Calculated properties

At the DD-PBE0 on HSE06 geometries level, a silicon antisite on the nitrogen site neighboring a nitrogen vacancy defect (SiN–VN) in β-Si3N4 (charge -3, spin 1/2, on the N site with 3 Si at a mean 1.74 Å and the N site with 3 Si at a mean 1.74 Å, about C1 symmetry, nucleus: Si with 3 N at 1.75 to 1.80 Å and 1 Si at 2.18 Å, 5.21 Å from the atom with the most spin) shows a net spin on the atom (in its Voronoi cell) of 0.014 electrons.
According to DD-PBE0 on HSE06 geometries, a silicon antisite on the carbon site neighboring a carbon vacancy defect (SiC–VC) in 4H-SiC (4H polytype, charge +1, spin 1/2, on the quasi-cubic site of C and the quasi-cubic site of C, about C1 symmetry, nucleus: Si with 4 Si at 2.16 to 2.21 Å, part of the defect, 3.5 Å from the atom with the most spin) has a net spin on the atom (in its Voronoi cell) of 0.022 electrons.
According to r²SCAN on HSE06 geometries, a copper-on-hafnium substitution (CuHf) in baddeleyite-type HfO2 (charge -2, spin 1/2, about C1 symmetry, nucleus: Hf with 7 O at 1.99 to 2.27 Å, 3.73 Å from the atom with the most spin) has a net spin on the atom (in its Voronoi cell) of 0.005 electrons.
According to DD-PBE0 on HSE06 geometries, a copper-on-silicon substitution (CuSi) in sinoite (Si2N2O) (charge -1, spin 1, about C1 symmetry, nucleus: Cu with 1 O at 1.82 Å and 3 N at 1.87 to 1.91 Å, part of the defect and with the most spin) has a net spin on the atom (in its Voronoi cell) of 1.032 electrons.
According to HSE06, a substitutional carbon impurity neighboring a cobalt interstitial (C_Si–Co_i) in diamond cubic Si [Fd-3m, no. 227] (charge 0, spin 1/2, about C2v symmetry, nucleus: Si with 4 Si at 2.36 to 2.44 Å, 4.7 Å from the atom with the most spin, mean of 2 alike) has a net spin on the atom (in its Voronoi cell) of -0.002 electrons and a net s spin on the atom (in its PAW sphere) of -0.001 electrons.
According to r²SCAN on HSE06 geometries, a phosphorus-on-silicon substitution (PSi) in zircon-type HfSiO4 (charge 0, spin 1/2, about C2 symmetry, nucleus: Hf with 8 O at 2.11 to 2.27 Å, 3.5 Å from the atom with the most spin, mean of 2 alike) (remark: this charge is never the stable one) has a net spin on the atom (in its Voronoi cell) of 0.009 electrons.
At the r²SCAN on HSE06 geometries level, an indium vacancy defect (VIn) in ZB InP (charge 0, spin 1/2, about Cs symmetry, nucleus: P with 3 P at 2.25 Å, part of the defect, 5.2 Å from the atom with the most spin) (remark: a lower, rearranged state exists; the state is in doubt) shows a net spin on the atom (in its Voronoi cell) of 0.001 electrons.
According to PBEsol on HSE06 geometries, a lanthanum-on-aluminum substitution (LaAl) in sapphire (Al2O3) (charge +2, spin 1, about C1 symmetry, nucleus: La with 10 O at 2.13 to 3.02 Å, part of the defect, 4.14 Å from the atom with the most spin) has a net spin on the atom (in its Voronoi cell) of 0.068 electrons.